Computed values

r2SCAN+rVV10 predicts that a surface Ru atom (bonded to O and 9 Ru, and to N of the adsorbate; 1.1 Å below the adsorbate-free surface's top heavy atom; one of 2 alike) beside the adsorbed product of the step N2H4 → NHNH2* + H* (N2H4 dissociates at a bond to H) on O-precovered Ru(0001) (0.25 ML, hcp sites, 2×2) (adsorbate coverage of 0.99 per nm²) (remark: the product may have lower forms) has a Ru–O bond length of 2.05 angstrom, a Ru-Ru bond length (min) of 2.57 angstrom, a maximum bond distance r_max(Ru–Ru) of 2.87 angstrom and a ruthenium–nitrogen bond distance to the adsorbate of 2.08 angstrom.